Simulation summary

With r²SCAN+rVV10, we obtain for C12H12CdCl2N2 (space group C2/c) a formation energy per atom of -0.19 eV atom⁻¹.

With r2SCAN, we obtain for NbPd<sub>2</sub>Pt<sub>9</sub> (space group No. 123) an unscreened plasma energy of the conduction electrons of 4.30 eV, a smallest eigenvalue of the unscreened plasma frequency tensor of 3.59 eV, a −Re(ε)/Im(ε) at a wavelength of 633 nm of 0.59, an absorptance averaged over the solar spectrum in the opaque limit of 27 %, a visible transmittance T<sub>vis</sub> at a film thickness of 10 nm of 17 % and a hyperbolic bandwidth of 0.00 eV.

With r2SCAN, we obtain for AlPd<sub>5</sub>Ti (space group No. 123) an abs(C<sub>Q</sub>) for Al of 1.47 MHz and a highest nuclear quadrupole resonance frequency of aluminum of 0.441 MHz.

With r²SCAN+rVV10, we obtain for Rb2CuCrS4 (space group Fddd) a V<sub>zz</sub>(Rb) of 1.23 ×10²¹ V/m², a (V<sub>xx</sub> − V<sub>yy</sub>)/V<sub>zz</sub> at the Rb site of 0.25, an abs(C<sub>Q</sub>) for Rb of 3.96 MHz, a highest nuclear quadrupole resonance frequency of rubidium of 2.00 MHz, a V<sub>zz</sub>(Cu) of -3.01 ×10²¹ V/m² and a (V<sub>xx</sub> − V<sub>yy</sub>)/V<sub>zz</sub> at the Cu site of 0.19.

Calculations on MnY6As2 (space group P-62m, #189) with r²SCAN+rVV10 yield a magnetic moment per atom of 0.16 μB per atom.

With r2SCAN, we obtain for F<sub>6</sub>MgNaRh (space group No. 163) an ab-plane hole mass of 37 mₑ.

Calculations on ILiSrTe (space group No. 166) with r²SCAN+rVV10 yield an average QTAIM atomic volume of Li of 4.1 Å³, an average QTAIM atomic volume of Sr of 20.3 Å³, an average QTAIM atomic volume of Te of 57.6 Å³ and an average QTAIM atomic volume of I of 55.5 Å³.

Calculations on Rh<sub>2</sub>Te<sub>3</sub> (space group No. 167) with r2SCAN yield a wavelength of the reflectance dip of 670 nm and a R<sub>min</sub> at the reflectivity dip of 47 %.

With r2SCAN, we obtain for Ba<sub>3</sub>N<sub>3</sub>O<sub>4</sub>U<sub>2</sub> (space group No. 71) a magnetic moment per atom of 0.00 μB per atom.

With r2SCAN, we obtain for Cu<sub>2</sub>La<sub>2</sub>Zn<sub>3</sub> (space group No. 12) a La 5d contribution to N(E<sub>F</sub>) in states per eV per La atom of 1.25, a La 4f contribution to N(E<sub>F</sub>) in states per eV per La atom of 0.12, a Cu 3d contribution to N(E<sub>F</sub>) in states per eV per Cu atom of 0.081 and a Zn 3d contribution to N(E<sub>F</sub>) in states per eV per Zn atom of 0.009.

Calculations on AlNiNd3S7 (space group P6_3, #173) with r2SCAN yield a K/μ of 1.96, a P-wave velocity V<sub>P</sub> of 4.78 km/s, a sound velocity v<sub>T</sub> (shear mode) of 2.64 km/s, a Debye velocity of 2.94 km/s, a Debye temperature of 313 K and a minimum lattice contribution to the thermal conductivity of 0.72 W/(m K).

With r2SCAN, we obtain for LaMg<sub>9</sub>Zn<sub>2</sub> (space group No. 141) a real dielectric function ε<sub>1</sub>(633 nm) of -20 and an imaginary part of the dielectric function at 633 nm of 22.

With r2SCAN, we obtain for Al<sub>11</sub>Mg<sub>18</sub> (space group No. 8) an average Bader charge of Mg of 1.31 e and an average Bader charge of Al of -2.06 e.

With r²SCAN+rVV10, we obtain for rocksalt erbium monoantimonide a NN Er–Sb separation of 3.05 Å.

With r2SCAN, we obtain for Ca4AgSnN2 (space group Amm2) a compression modulus of 52 GPa.

With r2SCAN, we obtain for Au<sub>3</sub>GeSb (space group No. 12) an Im ε<sub>inter</sub> at ħω = 0.5 eV of 80, an Im ε<sub>inter</sub> at ħω = 0.75 eV of 51, an Im ε<sub>inter</sub> at ħω = 1 eV of 38, an Im ε<sub>inter</sub> at ħω = 1.25 eV of 38, an Im ε<sub>inter</sub> at ħω = 1.5 eV of 34 and an Im ε<sub>inter</sub> at ħω = 2 eV of 28.